{"compound": "orthorhombic ScAg₃", "space_group": "No. 59", "method": "DFT (r2SCAN)", "volume [Å^3/atom]": 18.1}